DFT results

formula  system  theory  remark  reaction energy from the separated reactants to the separated products [eV]
amorphous HfO2 with 6.7 OH/nm²  reaction O-H* + HfCl4 → O-HfCl3* + HCl at a full inhibitor layer of 1,2-ethanedithiol (bound by ethanedithiol + OH* → C2H5S2* + H2O; 3.3 per nm²), less one molecule per cell,, 1.19 nm² surface unit cell  ωB97M-V//r2SCAN+rVV10  not checked against measurements; one patch of a glass that a learned potential made  -0.72
clean TiN (100) facet  reaction [C2H6N]* + WCl5 → Cl* + [C2H6N]WCl4* at a full inhibitor layer of bis(dimethylamino)dimethylsilane (bound by SiMe2(NMe2)2 → SiC4H12N* + C2H6N*; 1.1 per nm²), 1.78 nm² surface unit cell  optB88-vdW//r2SCAN+rVV10  not checked against measurements; other bonds change too  -1.32